GaAs1−xSbx (x = 0.4375)/AlAs1−xSbx (x = 0.0625) (substrate: AlAs0.75Sb0.25(001)) by HSE06 + SOC -> ΔE_c (second layer relative to the first layer) 0.0740 eV, ΔE_v (first layer relative to the second layer) 0.847 eV, calculated bandgap of the first layer 0.796 eV, calculated bandgap of the second layer 1.72 eV
hexagonal Re (0001) on a tetragonal Mo5Ge3 (110) substrate by r²SCAN+rVV10 -> work of separation 4.92 J/m^2, minimum atom–atom distance between film and substrate 2.56 Å, ΔΦ (film relative to the substrate) 0.386 eV
cubic NaCl (100)/cubic MgSe2 (100) junction by r²SCAN+rVV10 with HSE06 band edges -> ΔE_v (film relative to the substrate) -2.48 eV, ΔE_c (film relative to the substrate) 1.54 eV
fcc Al (100) on an α-B6O (10-11) substrate by r²SCAN+rVV10 -> minimum atom–atom distance between film and substrate 1.86 Å, interface dipole -0.491 eV